Calculated properties

Task: estimate the r2SCAN+rVV10 with HSE06 band edges result for I4/mmm Hf3Te2(001) on P42/mcm AgTaF6(001) (remark: this method failed a lab check: a barrier's change between two metals on one substrate).
Answer: Schottky barrier Φn 2.04 eV and Schottky barrier Φp 3.16 eV

Task: estimate the r2SCAN+rVV10 result for the cubic Cu (111)/monoclinic Y2Si2O7 (110) interface (remark: this method failed a lab check: work of separation).
Answer: separation work 0.90 J/m2

Q: What does r²SCAN give for a ScNiSi contact to InAs (110)?
A: The specific interface energy γi is 0.84 J/m2.

Q: What does r2SCAN+rVV10 give for bilayer TaFeSe3 (remark: this method failed a lab check: work of separation)?
A: The interfacial work of separation is 0.315 J/m2.

Q: What does r2SCAN+rVV10 give for Pm-3m RuAl(110) on R-3m CuInO2(01-12)?
A: The minimum distance across the interface d_min is 1.84 Å and the interface dipole potential is 0.64 eV.

Q: What does a dielectric-dependent hybrid with spin–orbit coupling give for the LaGa0.75Lu0.25O3/SrZr0.5Ti0.5O3 interface on SrTiO3(001)?
A: The band offset VBM(LaGa0.75Lu0.25O3) − VBM(SrZr0.5Ti0.5O3) is 0.543 eV, the theoretical band gap of LaGa0.75Lu0.25O3 is 6.095 eV and the theoretical band gap of SrZr0.5Ti0.5O3 is 4.705 eV.

Task: estimate the r2SCAN+rVV10 result for the InSe (0001) (P-6m2)/tetragonal Sm2O2Te (101) interface.
Answer: separation work 0.41 J/m2, minimum distance across the interface d_min 3.11 Å and interface dipole potential 0.89 eV

Q: What does r2SCAN+rVV10 with HSE06 band edges give for orthorhombic LaBO3 (101)/orthorhombic Si2N2O (110)?
A: The band offset VBM(LaBO3) − VBM(Si2N2O) is -1.62 eV and the band offset CBM(LaBO3) − CBM(Si2N2O) is -1.54 eV.

Task: estimate the r2SCAN+rVV10 result for In(101) on WO2(100) (tugarinovite structure).
Answer: ideal work of separation (W_sep) 0.99 J/m2, Wad (capped at 2γ_metal) 0.99 J/m2, θc 24 degrees and equilibrium interface separation deq 2.14 Å

Task: estimate the r²SCAN result for a VCoSi contact to Si (001).
Answer: specific interface energy γi 1.60 J/m2

Q: What does r2SCAN+rVV10 give for the orthorhombic Ir2Si (010)/rhombohedral Al2O3 (11-23) interface (remark: this method failed a lab check: work of separation)?
A: The separation work is 1.94 J/m2.

Task: estimate the r2SCAN+rVV10 result for the monoclinic ScTaO4 (110)/tetragonal AlInAs2 (100) [zincblende (110)] interface.
Answer: separation work 0.91 J/m2, minimum distance across the interface d_min 1.82 Å and interface dipole potential -1.31 eV